{"formula": "diamond cubic silicon", "case": "vacancy, most stable geometry for each charge state", "xc": "HSE", "remark": "it may have changed its form", "ΔE_f at +2% biaxial strain in the (001) plane, lowest-energy defect orientation, q = +1, E_F = E_VBM [meV]": 145, "change in defect formation energy at +1% strain under uniaxial stress along [110] for charge state +1, most favorable orientation, Fermi level at the VBM [meV]": 11}